DFT results

* CHCHCCH(ads) → CHCHCC(ads) + H(ads) on the Cu(111) surface: harmonic transition-state theory on rev-vdW-DF2 (remark: this method missed its lab check on barriers) log10 of the forward rate coefficient in s⁻¹ at 200 °C 0.8, log10 of the forward rate coefficient in s⁻¹ at 300 °C 3.1, log10 of the forward rate coefficient in s⁻¹ at 400 °C 4.7, log10 of the reverse rate constant in s⁻¹ at 300 °C, per site at unit coverages 5.3
* reaction RhF* + H* → Rh* + HF* on Al/Rh-terminated RhAl(110): harmonic transition-state theory on r²SCAN+rVV10//rev-vdW-DF2 (remark: the same calculation in rev-vdW-DF2 missed its lab check on barriers; the saddle is only one stage's, and another may be higher; DFT didn't follow the whole path) log10 of the forward rate constant in site⁻¹ s⁻¹ at 200 °C and unit coverages 6.0, log10 of the forward rate constant in site⁻¹ s⁻¹ at 300 °C and unit coverages 7.2, log10 of the forward rate constant in site⁻¹ s⁻¹ at 400 °C and unit coverages 8.0, log10 of the reverse rate constant in s⁻¹ at 300 °C, per site at unit coverages 12.3
* C₂H₆(a) → 2 CH₃(a) over the Al/Ir-terminated IrAl(110) facet: harmonic transition-state theory on r²SCAN+rVV10//rev-vdW-DF2 (remark: the same calculation in rev-vdW-DF2 missed its lab check on barriers) log10 of the forward rate coefficient in s⁻¹ at 200 °C -18.9, log10 of the forward rate coefficient in s⁻¹ at 300 °C -13.7, log10 of the forward rate coefficient in s⁻¹ at 400 °C -10.0, log10 of the reverse rate constant in s⁻¹ at 300 °C, per site at unit coverages -11.5, log10 of the reaction probability per incident gas molecule at 300 °C -25.4
* AlH₂(ads) → AlH(ads) + H(ads) on the Pt(111) surface: harmonic transition-state theory on RPBE//rev-vdW-DF2 (remark: a bond is so stretched that an adsorbate may be little more than its pieces) log10 of the forward rate coefficient in s⁻¹ at 200 °C 12.6, log10 of the forward rate coefficient in s⁻¹ at 300 °C 12.6, log10 of the forward rate coefficient in s⁻¹ at 400 °C 12.7
* *CH₂CNCH₂ → *CH₂CN + *CH₂ on the Si-terminated (111) facet of NiSi₂: harmonic transition-state theory on rev-vdW-DF2 (remark: this method missed its lab check on barriers) log10 of the forward rate coefficient in s⁻¹ at 200 °C 4.1, log10 of the forward rate coefficient in s⁻¹ at 300 °C 5.9, log10 of the forward rate coefficient in s⁻¹ at 400 °C 7.2, log10 of the reverse rate constant in s⁻¹ at 300 °C, per site at unit coverages 5.0
* the reaction CH3C(C)CH* → CH3CCH* + C* on Al/Ni-terminated NiAl(110): harmonic transition-state theory on RPBE//rev-vdW-DF2 log10 of the forward rate coefficient in s⁻¹ at 200 °C 2.2, log10 of the forward rate coefficient in s⁻¹ at 300 °C 4.1, log10 of the forward rate coefficient in s⁻¹ at 400 °C 5.5, log10 of the reverse rate constant in s⁻¹ at 300 °C, per site at unit coverages 4.4
* loss of hydrogen to the surface, cyclo[CH₂CH₂CH₂CH₂CH]* → cyclo[CH₂CH₂CH₂CHCH]* + H*, on Al-terminated θ-CuAl₂(001): harmonic transition-state theory on optB88-vdW//rev-vdW-DF2 (remark: the same calculation in rev-vdW-DF2 missed its lab check on barriers) log10 of the forward rate coefficient in s⁻¹ at 200 °C 3.5, log10 of the forward rate coefficient in s⁻¹ at 300 °C 5.2, log10 of the forward rate coefficient in s⁻¹ at 400 °C 6.3, log10 of the reverse rate constant in s⁻¹ at 300 °C, per site at unit coverages 5.4
* *SiH₂F₂ → *SiHF₂ + *H on the Ni/Si-terminated NiSi(111) facet: harmonic transition-state theory on optB88-vdW//rev-vdW-DF2 (remark: the same calculation in rev-vdW-DF2 missed its lab check on barriers) log10 of the forward rate coefficient in s⁻¹ at 200 °C 8.7, log10 of the forward rate coefficient in s⁻¹ at 300 °C 9.2, log10 of the forward rate coefficient in s⁻¹ at 400 °C 9.5, log10 of the reverse rate constant in s⁻¹ at 300 °C, per site at unit coverages 0.3, log10 of the reaction probability per incident gas molecule at 300 °C -3.3